Computed values

| Formula | Case | Functional | Remark | Energy of the transition state less that on the clean surface, both relative to the gas [eV] |
|---|---|---|---|---|
| reaction RhCp(CO)2* → RhCp(CO)* + CO* on Rh(111) precovered with 5.7 CO per nm² | A = 1.57 nm² | RPBE//rev-vdW-DF2 | the clean surface's value is doubtful | 0.28 |
| the reaction SiH3N(CH3)2* → N(CH3)2* + SiH3* on Si-terminated tetragonal MoSi2(112) precovered with 8.1 CO per nm² | 1.24 nm² cell | rev-vdW-DF2 | this method missed its lab check on clean surfaces' barriers; the layer has a lower arrangement that the search missed; the surface itself rearranges; counts from the reactant's rearranged layer; the top may be too high, as its layer is in a higher form than the reactant's; may include a further rebuilding of the surface; it binds differently on the clean surface | 2.76 |
| reaction CoCp2* → Co(cyclo[CCHCHCHCH])(Cp)* + H* on Co/Si-terminated CoSi(100) precovered with 2.6 N(CH3)2 per nm² | A = 1.56 nm² | r²SCAN+rVV10//rev-vdW-DF2 | the same calculation in rev-vdW-DF2 missed its lab check on clean surfaces' barriers; the slab's lower magnetic state isn't used | 0.53 |
| reaction Ni(CH2CHCH2)2* → Ni(CH2CHCH2)* + CH2CHCH2* on Ni-terminated δ-Ni2Si(100) (axes b < a < c) precovered with 13.4 Si per nm² | A = 1.05 nm² | rev-vdW-DF2 | this method missed its lab check on clean surfaces' barriers; the surface itself rearranges; the clean surface was searched harder than the layer; it binds differently on the clean surface | 0.07 |
| Ru(acac)2(CO)2* → Ru(acac)(CO)2* + acac* on Ru(10-15) with 10.6 B nm⁻² preadsorbed | 1.69 nm² cell, acac: acetylacetonate | r²SCAN+rVV10//rev-vdW-DF2 | the same calculation in rev-vdW-DF2 missed its lab check on clean surfaces' barriers; the barrier may be too high, as the path starts above the reactants' lowest state; the surface itself rearranges; the search may have missed a lower arrangement of the layer; the clean surface was searched harder than the layer; DFT didn't follow the whole path; it binds differently on the clean surface; the clean surface's value is doubtful | 1.40 |
| dissociation of adsorbed Si2Cl6 into SiCl2SiCl3* and Cl* on Si-terminated Mo3Si(110) bearing 3.0 PF3 per nm² | A = 1.35 nm² | r²SCAN+rVV10//rev-vdW-DF2 | the same calculation in rev-vdW-DF2 missed its lab check on clean surfaces' barriers; the layer rearranges into a higher form than its reference, and a lower one may exist; it binds differently on the clean surface; the clean surface's value is doubtful | 0.42 |
| reaction Ir(MeCp)(chd)* → Ir(MeCp)* + chd* on Ir(111) precovered with 5.6 NH per nm² | 1.61 nm² cell, chd: 1,3-cyclohexadiene | optB88-vdW//rev-vdW-DF2 | the same calculation in rev-vdW-DF2 missed its lab check on clean surfaces' barriers; the layer has a lower arrangement that the search missed; the search may have missed a lower arrangement of the layer; a lower path, on which other bonds change too, may exist; the clean surface's value is doubtful; DFT didn't follow the whole path; it binds differently on the clean surface | 0.43 |
| the reaction TaCl* → Ta* + Cl* on Si-terminated TaSi2(10-12) precovered with 5.2 Cl per nm² | 1.53 nm² cell | optB88-vdW//rev-vdW-DF2 | the same calculation in rev-vdW-DF2 missed its lab check on clean surfaces' barriers; the barrier may be too high, as the path starts above the reactants' lowest state; the saddle has no imaginary mode on a rigid slab; the surface itself rearranges; the layer rearranges into a higher form than its reference, and a lower one may exist; the barrier may be too low, as DFT didn't follow the whole path | 2.13 |
| bond-breaking step HCOOH* → HCOO* + hydrogen adatom on molybdenum (110) with a preadsorbed N(CH3)2 density of 4.5 nm⁻² | A = 1.12 nm² | rev-vdW-DF2 | this method missed its lab check on clean surfaces' barriers; the barrier may be too high, as the path starts above the reactants' lowest state; the layer rearranges into a higher form than its reference, and a lower one may exist | 0.55 |
| reaction Cu(P(CH3)3)(acac)* → Cu(P(CH3)3)* + acac* on Al-terminated θ-CuAl2(001) precovered with 8.2 O per nm² | 1.83 nm² cell, acac: acetylacetonate | RPBE//rev-vdW-DF2 | the layer has a lower arrangement that the search missed; the saddle has no imaginary mode on a rigid slab; the surface itself rearranges; counts from the reactant's rearranged layer; the search may have missed a lower arrangement of the layer; the saddle is mainly another motion than the bond's breaking; it binds differently on the clean surface; the clean surface's cell may differ in width; the clean surface's value is doubtful | 0.54 |
| CH3CH(CH2)CH3 ligand dissociation Al(CH3CH(CH2)CH3)3* → Al(CH3CH(CH2)CH3)2* + CH3CH(CH2)CH3* on the Al/Ni-terminated (110) surface of NiAl at a CH2CHCH2 precoverage of 1.8 nm⁻² | A = 1.64 nm² | rev-vdW-DF2 | this method missed its lab check on clean surfaces' barriers; the barrier may be too high, as the path starts above the reactants' lowest state; the saddle has no imaginary mode on a rigid slab; the layer rearranges into a higher form than its reference, and a lower one may exist; the clean surface's value is doubtful | 0.27 |
| Si2H6* dissociating to SiH3SiH2* + H* on Ni/Si-terminated NiSi(111) at 1.9 Me-amd/nm² | 1.54 nm² cell, Me-amd: N,N'-dimethylacetamidinate | optB88-vdW//rev-vdW-DF2 | the same calculation in rev-vdW-DF2 missed its lab check on clean surfaces' barriers; the layer rearranges into a higher form than its reference, and a lower one may exist; the search may have missed a lower arrangement of the layer; getting through the layer probably has a higher barrier; it binds differently on the clean surface; the clean surface's cell may differ in width; the clean surface's value is doubtful | 0.20 |
| the reaction AlCl3* → AlCl2* + Cl* on Al/Ir-terminated IrAl(110) precovered with 3.9 Al per nm² | 1.02 nm² cell | optB88-vdW//rev-vdW-DF2 | the same calculation in rev-vdW-DF2 missed its lab check on clean surfaces' barriers; the clean surface's value is doubtful | 0.26 |
| *Si3H8 decomposition to *SiH3SiH2 + *SiH3 over the Si-terminated (10-12) facet of NbSi2 already covered by 6.5 Br adatoms per nm² | A = 1.53 nm² | r²SCAN+rVV10//rev-vdW-DF2 | the same calculation in rev-vdW-DF2 missed its lab check on clean surfaces' barriers; the surface itself rearranges; the layer rearranges into a higher form than its reference, and a lower one may exist; only an estimate, as no saddle converged; it binds differently on the clean surface; the clean surface's value is doubtful | 3.54 |
| reaction Ti(N(CH3)2)3(Cp)* → Ti(N(CH3)2)3* + (Cp)* on Si-terminated C54-TiSi2(111) precovered with 4.4 I per nm² | A = 1.82 nm² | optB88-vdW//rev-vdW-DF2 | the same calculation in rev-vdW-DF2 missed its lab check on clean surfaces' barriers; the layer rearranges into a higher form than its reference, and a lower one may exist; only an estimate, as no saddle converged; it binds differently on the clean surface | 0.78 |
| reaction SiCl* → Cl* + Si* on Si-terminated tetragonal WSi2(112) precovered with 12.1 O per nm² | A = 1.24 nm² | RPBE//rev-vdW-DF2 | the barrier may be far too high, as the path may not begin at the reactant's lowest pose; the saddle has no imaginary mode on a rigid slab; the surface itself rearranges; the layer rearranges into a higher form than its reference, and a lower one may exist; may include a further rebuilding of the surface | 0.95 |
| elementary step SiH2I2* → SiH2I* + I* on the Si termination of CoSi2(111) at 5.4 nm⁻² Co precoverage | A = 1.12 nm² | rev-vdW-DF2 | this method missed its lab check on clean surfaces' barriers; the saddle has no imaginary mode on a rigid slab; the barrier may be too low, as DFT didn't follow the whole path; an earlier saddle may be higher; it binds differently on the clean surface | -2.51 |
| reaction Ti(N(CH3)2)2Cl2* → Ti(N(CH3)2)2Cl* + Cl* on Al-terminated Al3Ti(110) precovered with 8.6 Cl per nm² | A = 1.4 nm² | RPBE//rev-vdW-DF2 | the surface itself rearranges; the layer rearranges into a higher form than its reference, and a lower one may exist; may include a further rebuilding of the surface; the layer is metastable; only an estimate, as no saddle converged; it binds differently on the clean surface | 2.03 |